SnPtLa3 (#62), neutral V_Sn center | r2SCAN meta-GGA | vacancy-induced change in total magnetic moment: 0.00 μB
Al11NiTi4 (#99), neutral V_Ti center | r2SCAN meta-GGA | vacancy-induced change in total magnetic moment: 1.64 μB
In7Pt3 (#229), neutral V_Pt center | r2SCAN meta-GGA | vacancy-induced change in total magnetic moment: 0.00 μB
ThLi2N2 (#164), neutral V_N center | r2SCAN meta-GGA | vacancy-induced change in total magnetic moment: 1 μB
BiFe(BO3)2 (R-3), neutral O vacancy | r2SCAN+U | vacancy-induced change in total magnetic moment: 0.00 μB
Ca3RhSn3 (C2/m), neutral Sn vacancy | r2SCAN meta-GGA | vacancy-induced change in total magnetic moment: 0.00 μB
TiGeO4 (#65), neutral V_Ti center | r2SCAN meta-GGA | vacancy-induced change in total magnetic moment: 0.00 μB
Sn2O3 (#148), neutral V_O center | HSE06 hybrid DFT | vacancy-induced change in total magnetic moment: 0.00 μB
PdSe (#84), neutral V_Se center | r2SCAN+rVV10 | vacancy-induced change in total magnetic moment: 0.00 μB
SrAs2S4 (#1), neutral V_S center | r2SCAN meta-GGA | vacancy-induced change in total magnetic moment: 0.00 μB
2H-CuYO2, neutral V_O center | HSE06 hybrid DFT | vacancy-induced change in total magnetic moment: 0.00 μB
Al17O21N3 (#1), neutral V_O center | r2SCAN meta-GGA | vacancy-induced change in total magnetic moment: 0.00 μB
CuPt2Sc (#123), neutral V_Sc center | r2SCAN meta-GGA | vacancy-induced change in total magnetic moment: 0.00 μB
Ga4Co8Fe3Sc (#166), neutral V_Co center | r2SCAN meta-GGA | vacancy-induced change in total magnetic moment: 0.68 μB
bilayer ruthenate Ru2Ca3O7, neutral V_O center | r2SCAN+U | vacancy-induced change in total magnetic moment: 0.00 μB
AgSbTe (#12), neutral V_Te center | r2SCAN+rVV10 | vacancy-induced change in total magnetic moment: 0.00 μB